rev-vdW-DF2 predicts that a 180°-twisted bilayer with a lower MoS2 layer on AbA sites and an upper WS2 layer on BaB sites (stacking listed bottom to top, anions in uppercase, layers strained to a common in-plane lattice constant) (remark: not checked against measurements) has a potential step ΔV (upper minus lower vacuum) of 34.9 mV, an interlayer shear mode (SM) frequency for rigid layers of 20.1 1/cm and an ω_LBM (rigid layers) of 35.1 1/cm.
rev-vdW-DF2 predicts that a bilayer of α-In2Se3 (fourfold side down) midway between AbBcA BcCaB and AbBcA CaAbC stacking (sites labeled bottom to top, uppercase for anions and lowercase for cations) (remark: not checked against measurements; rough, as the gap is nearly or fully closed; a layer's own planes slip at some shifts, so it may keep its form only by symmetry) has a potential step ΔV (upper minus lower vacuum) of -1881.0 mV.
HSE06-D3(BJ) on r2SCAN+rVV10 geometries gives parallel-stacked bilayer InSe in the AbbA BccB configuration (under 0.5 GPa of vertical compressive stress, atomic planes lettered upward, capitals mark anions) (remark: not checked against measurements) a potential step ΔV (upper minus lower vacuum) of -0.6 mV.
HSE06-D3(BJ) on r2SCAN+rVV10 geometries predicts that an R-type MoSe2 homobilayer with AbA BcB stacking (sites labeled bottom to top, uppercase for anions and lowercase for cations) (remark: not checked against measurements) has a potential step ΔV (upper minus lower vacuum) of -46.4 mV.
optB86b-vdW predicts that a bilayer of GaSe-type Ga2SSe (Se-Ga-Ga-S from the bottom) on H-MoTe2 in AbA CbbC stacking (stacking listed bottom to top, anions in uppercase, layers strained to a common in-plane lattice constant) (remark: not checked against measurements) has a potential step ΔV (upper minus lower vacuum) of -204.3 mV, an interlayer shear mode (SM) frequency for rigid layers of 11.9 1/cm and an ω_LBM (rigid layers) of 23.8 1/cm.
HSE06-D3(BJ) on r2SCAN+rVV10 geometries predicts that a stack of α-In2Se3-type In2S3 (fourfold side up), α-In2Se3-type In2S3 (fourfold side down) and α-In2Se3-type In2S3 (fourfold side up) (bottom to top) in AcBbA BcCaB CbAaC stacking (sites labeled bottom to top, uppercase for anions and lowercase for cations) (remark: not checked against measurements) has a potential step ΔV (upper minus lower vacuum) of 1706.7 mV and a 2D polarization Pz (+z upward, normal to the layers) of 15.111 pC/m.
rev-vdW-DF2 in Quantum ESPRESSO on VASP's geometries gives rhombohedral-stacked bilayer BN (Ab Bc from bottom to top) (sites labeled bottom to top, uppercase for anions and lowercase for cations) (remark: not checked against measurements) a potential step ΔV (upper minus lower vacuum) of 133.4 mV.
HSE06-D3(BJ) on r2SCAN+rVV10 geometries gives a bilayer of WSSe (Se-W-S from the bottom) on WSe2 midway between AbA BaB and AbA CbC stacking (stacking listed bottom to top, anions in uppercase, layers strained to a common in-plane lattice constant) (remark: not checked against measurements) a potential step ΔV (upper minus lower vacuum) of -730.4 mV.